Calculated properties

Formula, Method, Remark, Activation barrier from the adsorbed reactant [eV]
the reaction NCCN* → CCN* + N* on Ru(0001), rev-vdW-DF2, this method missed its lab check, 0.48